formula, case, functional, remark, result
amorphous SiO2 with a surface OH concentration of 4.1 per nm², "reaction (O)2HfCl2* + H2O → (O)2HfCl(OH)* + HCl (co-reactant's ligand exchange; following O-H* + HfCl4 → O-HfCl3* + HCl and then O-H* + O-HfCl3* → (O)2HfCl2* + HCl; the grafted Hf is bonded to two O and one OH of the surface), surface cell area 1.45 nm²", r2SCAN+rVV10, one patch of a glass that a learned potential made, "d(Hf-O) of the new bond, product 1.92 Å; d(H-O) of the new bond, product 0.97 Å"
"monoclinic ZrO2(-111), hydroxylated (4.5 bridging OH per nm²)", "reaction O-H* + HfI4 → O-HfI3* + HI, 1.33 nm² surface unit cell", r2SCAN+rVV10, other bonds change too, d(Hf–O) of the new bond in the product 1.95 Å